{"formula": "cubic Y₂O₃", "sg": "Ia-3", "case": "F–Al defect pair (F_O–Al_Y), ground-state configuration in each charge state", "xc": "DD-r2SCAN", "remark": "not checked against measurements", "relaxation volume (charge 0) [Å³]": -10.6}
{"formula": "Al₃Ru₂", "sg": "I4/mmm", "case": "Pᵢ diffusion, at the highest saddle for in-plane diffusion in (001), P coordinated by 3 Al and 2 Ru, host Al displaced off lattice sites", "xc": "r2SCAN", "remark": "rough, from a coarse k-mesh", "relaxation volume [Å³]": 21.0}
{"formula": "cubic diamond (C)", "case": "C–As defect pair (Cᵢ–As_C), ground-state configuration in each charge state", "xc": "HSE06", "relaxation volume (charge -1, Fermi level at the valence band top) [Å³]": 20.9, "relaxation volume (charge -1, Fermi level at the conduction band bottom) [Å³]": 20.0, "slope of the formation energy with tensile biaxial strain in the (001) plane (charge -1, Fermi level at the valence band top, minimum over orientations) [meV/%]": -1321, "slope of the formation energy with tensile biaxial strain in the (001) plane (charge -1, Fermi level at the valence band top, maximum over orientations) [meV/%]": -592, "slope of the formation energy with tensile strain under uniaxial stress along [110] (charge -1, Fermi level at the valence band top, minimum over orientations) [meV/%]": -727, "slope of the formation energy with tensile strain under uniaxial stress along [110] (charge -1, Fermi level at the valence band top, maximum over orientations) [meV/%]": -251}
{"formula": "quartz (SiO₂)", "sg": "P3₂21", "case": "Mg–B defect pair (Mg_Si–B_Si), ground-state configuration in each charge state", "xc": "HSE06", "remark": "energies and stresses disagree on it; not checked against measurements", "relaxation volume (charge -2, Fermi level at the valence band top) [Å³]": 5.5, "relaxation volume (charge -2, Fermi level at the conduction band bottom) [Å³]": -28.2}
{"formula": "diamond-cubic Ge", "sg": "Fd-3m", "case": "S–Al defect pair (S_Ge–Al_Ge), ground-state configuration in each charge state", "xc": "r2SCAN", "relaxation volume (charge +1, Fermi level at the valence band top) [Å³]": 2.6, "relaxation volume (charge +1, Fermi level at the conduction band bottom) [Å³]": 10.0, "slope of the formation energy with tensile biaxial strain in the (001) plane (charge +1, Fermi level at the valence band top) [meV/%]": -15, "slope of the formation energy with tensile strain under uniaxial stress along [110] (charge +1, Fermi level at the valence band top, minimum over orientations) [meV/%]": -14, "slope of the formation energy with tensile strain under uniaxial stress along [110] (charge +1, Fermi level at the valence band top, maximum over orientations) [meV/%]": -1}
{"formula": "zinc blende GaP", "case": "vacancy–Te defect pair (V_P–Te_P), ground-state configuration in each charge state", "xc": "DD-r2SCAN", "remark": "not checked against measurements", "relaxation volume (charge 0) [Å³]": -4.5, "slope of the formation energy with tensile biaxial strain in the (001) plane (charge 0, minimum over orientations) [meV/%]": -64, "slope of the formation energy with tensile biaxial strain in the (001) plane (charge 0, maximum over orientations) [meV/%]": 215, "slope of the formation energy with tensile strain under uniaxial stress along [110] (charge 0, minimum over orientations) [meV/%]": -51, "slope of the formation energy with tensile strain under uniaxial stress along [110] (charge 0, maximum over orientations) [meV/%]": 119}
{"formula": "monoclinic HfO₂", "case": "S–In defect pair (S_O–In_Hf), ground-state configuration in each charge state", "xc": "r2SCAN", "remark": "not checked against measurements", "relaxation volume (charge -1, Fermi level at the valence band top) [Å³]": 9.2, "relaxation volume (charge -1, Fermi level at the conduction band bottom) [Å³]": 8.3, "slope of the formation energy with tensile biaxial strain in the (001) plane (charge -1, Fermi level at the valence band top) [meV/%]": -309, "slope of the formation energy with tensile strain under uniaxial stress along [100] (charge -1, Fermi level at the valence band top) [meV/%]": -75}
{"formula": "cubic BN", "case": "Mo interstitial defect (Moᵢ), at the global minimum of its migration energy profile", "xc": "HSE06", "remark": "a rival form or path lies close; not checked against measurements", "relaxation volume (charge +2, Fermi level at the valence band top) [Å³]": 24.0, "relaxation volume (charge +2, Fermi level at the conduction band bottom) [Å³]": 25.0}
{"formula": "ZrHfO₄", "sg": "Pc", "case": "Ga–C defect pair (Ga_Hf–C_O), atomically ordered alloy, global-minimum geometry for each charge state q", "xc": "HSE06", "remark": "not checked against measurements", "relaxation volume (charge +3, Fermi level at the valence band top) [Å³]": 8.3, "relaxation volume (charge +3, Fermi level at the conduction band bottom) [Å³]": 13.5, "slope of the formation energy with tensile biaxial strain in the (001) plane (charge +3, Fermi level at the valence band top) [meV/%]": -248, "slope of the formation energy with tensile strain under uniaxial stress along [100] (charge +3, Fermi level at the valence band top) [meV/%]": -203}
{"formula": "rutile GeO₂", "sg": "P4₂/mnm", "case": "substitutional Os on the Ge site (Os_Ge), ground-state configuration in each charge state", "xc": "r2SCAN", "remark": "the spin is unsure; not checked against measurements", "relaxation volume (charge +1, Fermi level at the valence band top) [Å³]": 5.5, "relaxation volume (charge +1, Fermi level at the conduction band bottom) [Å³]": 13.7}
{"formula": "diamond cubic Si", "case": "Zn–Zn defect pair (Zn_Si–Zn_Si), ground-state configuration in each charge state", "xc": "HSE06", "relaxation volume (charge -1, Fermi level at the valence band top) [Å³]": 7.0, "relaxation volume (charge -1, Fermi level at the conduction band bottom) [Å³]": 9.8, "slope of the formation energy with tensile biaxial strain in the (001) plane (charge -1, Fermi level at the valence band top, minimum over orientations) [meV/%]": -77, "slope of the formation energy with tensile biaxial strain in the (001) plane (charge -1, Fermi level at the valence band top, maximum over orientations) [meV/%]": -42, "slope of the formation energy with tensile strain under uniaxial stress along [110] (charge -1, Fermi level at the valence band top, minimum over orientations) [meV/%]": -106, "slope of the formation energy with tensile strain under uniaxial stress along [110] (charge -1, Fermi level at the valence band top, maximum over orientations) [meV/%]": 34}
{"formula": "2H-AlN", "case": "S–O defect pair (S_N–O_N), ground-state configuration in each charge state", "xc": "DD-r2SCAN", "remark": "the pair may not be bound; not checked against measurements", "relaxation volume (charge +2, Fermi level at the valence band top) [Å³]": 11.4, "relaxation volume (charge +2, Fermi level at the conduction band bottom) [Å³]": 25.4, "slope of the formation energy with tensile biaxial strain in the (001) plane (charge +2, Fermi level at the valence band top) [meV/%]": -67, "slope of the formation energy with tensile strain under uniaxial stress along [100] (charge +2, Fermi level at the valence band top) [meV/%]": -24}
{"formula": "α-GaN", "case": "Zn–Mg defect pair (Zn_Ga–Mg_Ga), ground-state configuration in each charge state", "xc": "HSE06", "remark": "not checked against measurements", "relaxation volume (charge -1, Fermi level at the valence band top) [Å³]": 5.2, "relaxation volume (charge -1, Fermi level at the conduction band bottom) [Å³]": -0.9, "slope of the formation energy with tensile biaxial strain in the (001) plane (charge -1, Fermi level at the valence band top) [meV/%]": -51, "slope of the formation energy with tensile strain under uniaxial stress along [100] (charge -1, Fermi level at the valence band top, minimum over orientations) [meV/%]": -41, "slope of the formation energy with tensile strain under uniaxial stress along [100] (charge -1, Fermi level at the valence band top, maximum over orientations) [meV/%]": 24}
{"formula": "α-Fe", "case": "substitutional Pt dopant (Pt_Fe)", "xc": "RPBE", "remark": "this method missed its lab check", "relaxation volume [Å³]": 9.5, "slope of the formation energy with tensile biaxial strain in the (110) plane [meV/%]": -117, "slope of the formation energy with tensile strain under uniaxial stress along [100] [meV/%]": -31}
{"formula": "zinc blende InP", "case": "vacancy–Mg defect pair (V_P–Mg_In), ground-state configuration in each charge state", "xc": "DD-r2SCAN", "relaxation volume (charge +2, Fermi level at the valence band top) [Å³]": 21.5, "relaxation volume (charge +2, Fermi level at the conduction band bottom) [Å³]": 49.5, "slope of the formation energy with tensile biaxial strain in the (001) plane (charge +2, Fermi level at the valence band top) [meV/%]": -87, "slope of the formation energy with tensile strain under uniaxial stress along [110] (charge +2, Fermi level at the valence band top, minimum over orientations) [meV/%]": -51, "slope of the formation energy with tensile strain under uniaxial stress along [110] (charge +2, Fermi level at the valence band top, maximum over orientations) [meV/%]": -35}
{"formula": "Mo2C", "sg": "Pbcn", "case": "interstitial S, most stable site, S takes a site of C and pushes that atom out, S next to 6 Mo, host C displaced off the lattice sites", "xc": "r2SCAN", "remark": "rough, from a coarse k-mesh", "relaxation volume [Å³]": 15.2}
{"formula": "bixbyite In₂O₃", "case": "Zn–F defect pair (Zn_In–F_O), ground-state configuration in each charge state", "xc": "DD-r2SCAN", "remark": "not checked against measurements", "relaxation volume (charge 0) [Å³]": -2.4, "slope of the formation energy with tensile biaxial strain in the (001) plane (charge 0, minimum over orientations) [meV/%]": 18, "slope of the formation energy with tensile biaxial strain in the (001) plane (charge 0, maximum over orientations) [meV/%]": 35, "slope of the formation energy with tensile strain under uniaxial stress along [110] (charge 0, minimum over orientations) [meV/%]": -3, "slope of the formation energy with tensile strain under uniaxial stress along [110] (charge 0, maximum over orientations) [meV/%]": 25}
{"formula": "zinc-blende ZnSe", "sg": "F-43m", "case": "N on Se's site next to a vacancy of Se, in its lowest form at each charge", "xc": "HSE06", "remark": "not checked against measurements", "relaxation volume (charge +1, Fermi level at the valence band top) [Å³]": -9.2, "relaxation volume (charge +1, Fermi level at the conduction band bottom) [Å³]": 2.3, "slope of the formation energy with tensile biaxial strain in the (001) plane (charge +1, Fermi level at the valence band top, minimum over orientations) [meV/%]": 7, "slope of the formation energy with tensile biaxial strain in the (001) plane (charge +1, Fermi level at the valence band top, maximum over orientations) [meV/%]": 42, "slope of the formation energy with tensile strain under uniaxial stress along [110] (charge +1, Fermi level at the valence band top, minimum over orientations) [meV/%]": -12, "slope of the formation energy with tensile strain under uniaxial stress along [110] (charge +1, Fermi level at the valence band top, maximum over orientations) [meV/%]": 22}
{"formula": "RhSi", "sg": "Pnma", "case": "Iᵢ diffusion, at rest: I in a Si site, Si expelled, highest 3D-diffusion saddle, I neighbours 3 Rh, 3 Si, host Rh and Si off lattice sites", "xc": "r2SCAN", "remark": "rough, from a coarse k-mesh", "relaxation volume [Å³]": 34.8}
{"formula": "alpha-Al₂O₃", "case": "substitutional In on the Al site (In_Al), ground-state configuration in each charge state", "xc": "HSEsol", "remark": "not checked against measurements", "relaxation volume (charge 0) [Å³]": 9.8, "slope of the formation energy with tensile biaxial strain in the (001) plane (charge 0) [meV/%]": -286, "slope of the formation energy with tensile strain under uniaxial stress along [100] (charge 0) [meV/%]": -101}
{"formula": "4H-SiC", "sg": "P6₃mc", "case": "Si–B defect pair (Si_C–B_C), ground-state configuration in each charge state", "xc": "HSE06", "remark": "not checked against measurements", "relaxation volume (charge -1, Fermi level at the valence band top) [Å³]": 20.6, "relaxation volume (charge -1, Fermi level at the conduction band bottom) [Å³]": 20.3, "slope of the formation energy with tensile biaxial strain in the (001) plane (charge -1, Fermi level at the valence band top) [meV/%]": -497, "slope of the formation energy with tensile strain under uniaxial stress along [100] (charge -1, Fermi level at the valence band top, minimum over orientations) [meV/%]": -201, "slope of the formation energy with tensile strain under uniaxial stress along [100] (charge -1, Fermi level at the valence band top, maximum over orientations) [meV/%]": -189}
{"formula": "zinc blende GaAs", "case": "Mg–Ga defect pair (Mg_Ga–Ga_As), ground-state configuration in each charge state", "xc": "HSE06", "relaxation volume (charge +3, Fermi level at the valence band top) [Å³]": 24.0, "relaxation volume (charge +3, Fermi level at the conduction band bottom) [Å³]": 80.3, "slope of the formation energy with tensile biaxial strain in the (001) plane (charge +3, Fermi level at the valence band top) [meV/%]": -124, "slope of the formation energy with tensile strain under uniaxial stress along [110] (charge +3, Fermi level at the valence band top, minimum over orientations) [meV/%]": -62, "slope of the formation energy with tensile strain under uniaxial stress along [110] (charge +3, Fermi level at the valence band top, maximum over orientations) [meV/%]": -60}
{"formula": "monoclinic Ga₂O₃", "case": "S–Mg defect pair (S_O–Mg_Ga), ground-state configuration in each charge state", "xc": "r2SCAN", "remark": "not checked against measurements", "relaxation volume (charge +1, Fermi level at the valence band top) [Å³]": 12.2, "relaxation volume (charge +1, Fermi level at the conduction band bottom) [Å³]": 19.4, "slope of the formation energy with tensile biaxial strain in the (001) plane (charge +1, Fermi level at the valence band top) [meV/%]": -134, "slope of the formation energy with tensile strain under uniaxial stress along [100] (charge +1, Fermi level at the valence band top) [meV/%]": 14}
{"formula": "zinc-blende GaSb", "sg": "F-43m", "case": "Ga on Sb's site next to a vacancy of Sb, in its lowest form at each charge", "xc": "DD-r2SCAN", "remark": "not checked against measurements", "relaxation volume (charge -1, Fermi level at the valence band top) [Å³]": -23.8, "relaxation volume (charge -1, Fermi level at the conduction band bottom) [Å³]": -47.0, "slope of the formation energy with tensile biaxial strain in the (001) plane (charge -1, Fermi level at the valence band top, minimum over orientations) [meV/%]": 55, "slope of the formation energy with tensile biaxial strain in the (001) plane (charge -1, Fermi level at the valence band top, maximum over orientations) [meV/%]": 147, "slope of the formation energy with tensile strain under uniaxial stress along [110] (charge -1, Fermi level at the valence band top, minimum over orientations) [meV/%]": 11, "slope of the formation energy with tensile strain under uniaxial stress along [110] (charge -1, Fermi level at the valence band top, maximum over orientations) [meV/%]": 132}